[r2SCAN on r2SCAN+rVV10 geometries] a free-standing (-111) film of 6 cation layers cut from monoclinic (P21/c) HfO2, bare, doped with 1 Ta for Hf and 1 N for O per 44 Å² cell, dopants in the middle layers (remark: not checked against measurements): solution energy (taking up monoclinic TaON and giving off monoclinic HfO2) = 0.497 eV per Ta, magnitude of the doping-induced change in the vacuum-level step = 0.15 eV
[ωB97X-D3(BJ)] gas-phase insertion reaction of SiH2 with SiH2Cl2 giving SiH2ClSiH2Cl: singlet TS entropy relative to isolated reactants (T = 298 K, p = 1 bar) = -156.5 J/(mol K), ZPE contribution to ΔH‡ relative to the separated reactants on the singlet surface = 10.0 kJ/mol
[transition-state theory on rev-vdW-DF2//r2SCAN+rVV10] amorphous InGaZnO4 with 6.9 OH per nm², reaction O-SiH3* + H2O → O-SiH2(OH)* + H2 (co-reactant's ligand exchange; following O-H* + SiH3(NiPr2) → O-SiH3* + HNiPr2; the grafted Si is bonded to one O of the surface), 1.16 nm² cell (remark: r2SCAN+rVV10 missed its lab check on barriers; a higher saddle may lie on the way; one patch of a glass that a learned potential made; the barrier may be largely the molecule's release from another site): base-10 logarithm of the rate constant (s⁻¹) at 300 °C, with the adsorbed state as the initial state = 1.3, base-10 logarithm of the rate constant (s⁻¹) at 400 °C, with the adsorbed state as the initial state = 3.0
[hybrid DFT (HSE06)] wurtzite Al0.83Sc0.17N with In on 12.5% of the cation sites, stress-free, one quasi-random Al34Sc8In6N48 cell (remark: the same calculation in r2SCAN+rVV10 missed its lab check): kt2 (electromechanical coupling) = 10.4 %
[hybrid DFT (HSE06)] wurtzite ZnO (P63mc), F on O's site next to Na on Zn's site, in its lowest form at each charge (remark: not checked against measurements): V_rel (q = 0) = 8.0 Å³, biaxial strain coefficient of the formation energy, (001) plane, tensile strain positive, charge state q = 0 = -93 meV/%, minimum ∂E_form/∂ε over orientations, uniaxial tension along [100] with lateral relaxation, charge state 0 = -27 meV/%, strain sensitivity of the defect formation energy under [100] uniaxial tensile stress, signed maximum over orientations (q = 0) = -23 meV/%
[r2SCAN+rVV10] (100) crystal plane of beta-phase ZrF4, as a surface, top Zr atom (originally bonded to 6 F) carrying 2 Br (the surface has 2 F fewer), 1.54 nm² slab cell (remark: a state may be metastable): Bader atomic charge of Zr = 2.64 e, sum of the Bader charges of the ligands = -1.08 e, Δz of the Zr atom (positive outward) = 0.07 Å, shortest bond distance from the Zr atom to the surface = 2.11 Å, number of bonds still linking the Zr atom to the surface = 5
[ωB97M-V/SMD//B3LYP-D4 with no outer waters] [CeF5(OH)]³⁻ dissolved in water, oct., spin mult. 2: IAO partial charge of Ce = 1.21 e, average intrinsic atomic orbital (IAO) charge per F ligand = -0.71 e, hydroxide ligand IAO charge = -0.68 e, intrinsic atomic orbital (IAO) charge of the most positive hydrogen = 0.353 e, unpaired spin population on the Ce atom = 1.02
[scalar-relativistic CCSD(T)] an isolated pair of neutral S and Se atoms, lowest electronic state found, head-on collision, by centre-of-mass energy (remark: not checked against measurements): minimum interatomic separation R_min in a collision at 1000 eV = 0.515 Å
[RPBE on rescaled r2SCAN geometries] cobalt monosilicide (P2_13), free-standing (100) slab, 0.66 nm thick,, 12 atomic planes, top and bottom both Co/Si-terminated, each 0.87 Å from the next Co/Si layer inward as cut, ordered overlayer of 5.2 O adatoms per nm² on the upper surface (remark: not checked against measurements): adsorption energy per O atom relative to ½ O2 (negative = bound, no ZPE) = -2.37 eV
[DFT (r2SCAN)] wurtzite AlN with Zn on 4.17% of the cation sites and V on 2.08% of the cation sites, stress-free, one quasi-random Al45Zn2VN48 cell, single domain (remark: not checked against measurements): piezoelectric stress coefficient e33 = 1.45 C/m², piezoelectric stress coefficient e31 = -0.55 C/m², piezoelectric stress coefficient e15 = -0.28 C/m², clamped-film piezoelectric coefficient e31,f = -0.97 C/m²
[vdW-DF2] HexSH adsorbed on bare Mo(110), coverage 0.89 per nm², reacted: split into C6H13S (on Mo) and H (on Mo), 1 S-H bond opened (remark: the same calculation in r2SCAN+rVV10 missed its lab check; other products may be lower): adsorption energy with surface reaction, referenced to the gas-phase molecule (exothermic negative) = -2.77 eV
[PW6B95-D3(BJ)//ωB97X-D3(BJ)] gas-phase reaction MoCl5 + Si(OH)(OSiH3)3 → Mo(OSi(OSiH3)3)Cl4 + HCl, second reactant: a molecular model of a lone silanol; surface modeled: silica (remark: not checked against measurements): ΔH‡(298 K) relative to separated reactants on the doublet surface = -10.1 kJ/mol
[DFT (r2SCAN)] amorphous Ga-Zn-O with Ga:Zn = 1:5, O atom (bonded to 4 Zn; 2.73 Å from the defect) at interstitial H (charge -1; as H on metal; nearest metals Zn at 1.6 Å, Zn at 1.7 Å, Zn at 2.2 Å, Zn at 2.8 Å and Zn at 3.2 Å) (remark: such values missed their lab check; a learned potential made the glass; usually not the lowest form at this charge; includes a lasting rearrangement of the glass): ¹⁷O C_Q = -1.93 MHz, quadrupole asymmetry parameter η = 0.17
[rev-vdW-DF2 on r2SCAN+rVV10 geometries] H-containing amorphous SiOCN (11 at.% H, simulated as Si40O40N18C10H14), reaction Si-C + HF → Si-F + H-C of one molecule with one Si-C bond, lowest among the bonds of this kind examined (remark: barely checked against measurements; the glass is a bond-switching model; probably about 0.2 eV too low, to judge by coupled cluster on molecules): ΔE‡ (relative to the separated gas molecule and glass) = 0.72 eV
[a mean-field microkinetic model on RPBE//rev-vdW-DF2 (worse than guessing on published processes)] MoSi2 thermal ALD (Mo((CH3)3CN)2(N(CH3)2)2/purge/SiH3CH3/purge) on tetragonal MoSi2(112) with Si termination, doses: 10 Pa for 2 s then 100 Pa for 10 s, with 5 s purges (remark: this model missed its lab check; growth from the precursor alone may be false; the model has no sink for the precursor's carbon, so any that stays limits growth; saturation is unsure, as dense layers rebuild the surface; no growth of MoSi2, with solid C favoured; that may be false, as this functional puts deposition too far uphill): net Mo deposition per ALD cycle at 300 °C = 0.00 atoms/nm², net Si deposition per ALD cycle at 300 °C = 0.00 atoms/nm²
[DFT (r2SCAN)] 4H-carborundum, P_{C}–P_{Si} pair, 4H, q = 0, C site (4 × Si at 1.88–1.90 Å) + Si site (4 × C at 1.88–1.89 Å): q_Bader(C) averaged over 3 atoms 2.2 Å from the defect center = -2.51 e, q_Bader(Si) averaged over 2 atoms 2.8 Å from the defect center = 2.67 e, q_Bader(Si) for one atom 2.9 Å from the defect center = 2.65 e, q_Bader(C) for one atom 3.1 Å from the defect center = -2.73 e, q_Bader(C) for one atom 3.4 Å from the defect center = -2.74 e, q_Bader(Si) averaged over 3 atoms 3.5 Å from the defect center = 2.73 e
[PBE0-D3(BJ)//ωB97X-D3(BJ)] gas-phase dissociative ionization e⁻ + Si2Me6 → SiMe2(SiMe3) + CH3⁺ + 2 e⁻ (remark: not checked against measurements): thermochemical reaction threshold ΔE(0 K) = 13.59 eV
[HISS] H interstitial near the Al2O3/Al0.25Ga0.75N(0001) interface, 1.4 Å into the amorphous Al2O3 from interface 1, the Ga face, (0001), of Al0.25Ga0.75N against Al2O3, bonded to 1 H at charge +1, bonded to 1 Al + 1 Ga at charge -1 (remark: one site in one model; a metastable level in HSE06; the defect moves or rebonds away from this site; the same calculation in HSE06 missed its lab check): energy of the +1/0 transition level relative to the valence-band edge of Al0.25Ga0.75N = 3.71 eV
[DFT-PBEsol] OH-terminated α-cristobalite SiO2(101) with 4.9 single Si-OH groups per nm², band of the Si-O stretch of OH bonded to Si (mixed with the motion of the slab's own bonds; one mode per cell) at the reacting site after the step O-H* + Ru(EtCp)(dmpd) → O-Ru(EtCp)* + Hdmpd (dmpd = 2,4-dimethylpentadienyl), 1.6 nm² per periodic cell (remark: not checked against measurements; the product may have lower forms): IR intensity per cell from the dynamic dipole normal to the surface = 44 km/mol
[RPBE] LiNi2Si (Fm-3m) (remark: not checked against measurements): squared Drude plasma energy = 43.8 eV²
[hybrid DFT (HSE06)] Ga vacancy near the interface of Al2O3 on GaN(0001), 6.1 Å inside GaN from its Ga-polar (0001) interface with Al2O3 (interface 1), bonded to 4 N (remark: one site in one model; the defect moves or rebonds away from this site; this method missed its lab check): thermodynamic charge-state transition energy (+3/0) measured from the valence band top of amorphous Al2O3 = 1.24 eV, E_c − E(+3/0), amorphous Al2O3 = 4.20 eV
[HSE06 (relaxed in HSE06)] missing oxygen atom in amorphous In-Ga oxide with an In-to-Ga atomic ratio of 1:1, 180-atom supercell, sample 3 (remark: a learned potential made the glass; not checked against measurements; the RPA puts such levels lower in energy; corrected for the glass's own relaxation): defect level +2/0 below E_C (positive = below the CBM), with each charge state at its minimum-energy site = -0.30 eV
[DFT (r2SCAN)] O interstitial in amorphous In-Ga-Zn-O (In:Ga:Zn = 2:3:1), charge -1, with O bonded to In at 2.09 Å, In at 2.21 Å (remark: a learned potential made the glass): Bader charge q_Bader of that O = -0.85 e
[ωB97X-D3(BJ)] gas-phase reaction Al(CH3)3 + Si(OOH)(OSiH3)3 → Al(OOSi(OSiH3)3)(CH3)2 + CH4, second reactant: a molecular model of a hydroperoxide; surface modeled: silica (remark: another of the model's groups binds in the highest saddle, which may lie too low): singlet TS entropy relative to isolated reactants (T = 298 K, p = 1 bar) = -219.5 J/(mol K), ZPE contribution to ΔH‡ relative to the separated reactants on the singlet surface = -1.0 kJ/mol